{"compound": "amorphous Al2O3 with 7.2 OH per nm²", "system": "tris(dimethylamino)(methyl)silane adsorbed, 1.11 nm² cell", "method": "HSE06-D3(BJ)//r²SCAN+rVV10", "remark": "not checked against measurements; one patch of a glass that a learned potential made; the slab has a lower form", "molecular adsorption energy (negative if bound) [eV]": -1.10}
{"compound": "amorphous Si3N4 with 4.3 NH2 and 4.3 NH per nm²", "system": "MoCl5 adsorbed on a full inhibitor layer of octylphosphonic acid (bound by OctPO3H2 + NH2* → PC8H18O3* + NH3; 4.3 per nm²), less one molecule per cell,, 1.16 nm² cell", "method": "r²SCAN+rVV10", "remark": "not checked against measurements; one patch of a glass that a learned potential made; the reference layer relaxed to a lower form; the slab has a lower form", "molecular adsorption energy (negative if bound) [eV]": -0.51}
{"compound": "OH-terminated amorphous SiO2 (4.1 OH nm⁻²)", "system": "HfCl4 adsorbed on a full inhibitor layer of methanesulfonic acid (bound by MeSO3H + OH* → CH3SO3* + H2O; 3.4 per nm²), A = 1.45 nm² per cell", "method": "ωB97M-V//r²SCAN+rVV10", "remark": "not checked against measurements; one patch of a glass that a learned potential made; the slab has a lower form", "molecular adsorption energy (negative if bound) [eV]": -1.51}
{"compound": "clean Ru(0001) surface", "system": "1-octanethiol adsorbed, A = 1.57 nm² per cell", "method": "rev-vdW-DF2//r²SCAN+rVV10", "remark": "this method missed its lab check on desorption; crowded by its periodic images", "molecular adsorption energy (negative if bound) [eV]": -2.24}
{"compound": "clean W(110) surface", "system": "bis(tert-butylimido)bis(dimethylamido)molybdenum adsorbed, A = 1.48 nm² per cell", "method": "r²SCAN+rVV10", "molecular adsorption energy (negative if bound) [eV]": -5.57}
{"compound": "OH-terminated amorphous HfO2 (6.7 OH nm⁻²)", "system": "MoCl5 adsorbed on a full inhibitor layer of bis(dimethylamino)dimethylsilane (bound by SiMe2(NMe2)2 + H* → SiC4H12N* + C2H7N; 1.7 per nm²), A = 1.19 nm² per cell", "method": "rev-vdW-DF2//r²SCAN+rVV10", "remark": "not checked against measurements; one patch of a glass that a learned potential made", "molecular adsorption energy (negative if bound) [eV]": -0.58}
{"compound": "clean Mo(110) surface", "system": "pentakis(dimethylamido)tantalum adsorbed, A = 1.12 nm² per cell", "method": "optB88-vdW//r²SCAN+rVV10", "remark": "not checked against measurements; the adsorbed molecule has a nearly broken bond", "molecular adsorption energy (negative if bound) [eV]": -2.02}